{"compound": "4H-SiC", "space_group": "P63mc", "system": "Mo-on-Si substitution, 4H polytype, charge 0, spin 1, on the quasi-cubic site of Si, about C3v symmetry, nucleus: Mo with 4 C at 2.02 to 2.07 Å, part of the defect and with the most spin", "method": "r2SCAN on HSE06 geometries", "remark": "transition-metal guests' couplings missed their lab check; the orbital term is left out, and may be large", "isotropic hyperfine coupling constant a_iso of ⁹⁵Mo [MHz]": 49.6, "anisotropic ⁹⁵Mo hyperfine constant b (A∥ = a + 2b) [MHz]": -3.35}